formula, symmetry, functional, remark, formation energy from the elements [eV/atom], measured
Sn5Pb5S6Te4, Cm, PET-OMAD-S (machine-learned potential), -, -0.4, -
AlSiGeNbO8, I-4m2, r2SCAN, -, -2.6, -
ZnSeCl, P2_1/m, PET-OMat-S (machine-learned potential), doubtful: it includes the strain energy of another functional's geometry, -0.7, -
TiVAs4, Pnnm, PBE, -, -0.4, -
Mn2CuZn, P4/mmm, PBEsol, -, 0.2, -
magnesium silicon arsenide, Pna2_1, TPSS, -, -0.3, -
niobium zirconium nitride (NbZr2N3), P-3m1, PBEsol, -, -1.7, -
tin carbide, P3m1, PET-OMAD-S (machine-learned potential), -, 0.8, -
CuSr2CBr, P4/mmm, PBE, -, -0.5, -
titanium thallium carbide (Ti3TlC), Pm-3m, PET-OMat-S (machine-learned potential), -, -0.5, -
HfTi3Si3Ge, Pm, LDA, doubtful: it includes the strain energy of another functional's geometry, -0.8, -
TiN, P63/mmc, PET-OMAD-S (machine-learned potential), -, -1.7, "TiN (NaCl type, Fm-3m): formation enthalpy -336 kJ/mol (298 K)"